Within r²SCAN on HSE06 geometries, the Ag(Zr) defect in monoclinic ZrO₂ (charge +2, spin 1/2, about C1 symmetry, nucleus: Zr with 7 O at 2.03 to 2.28 Å, 2.17 Å from the atom with the most spin) (remark: a lower, rearranged state exists; the isotropic part is numerically unsure by about 3 MHz; the isotropic part lacks core polarization; in a test radical the isotropic part was over 25% off the all-electron value) is found to have a ⁹¹Zr isotropic hyperfine coupling constant of 10.8 MHz.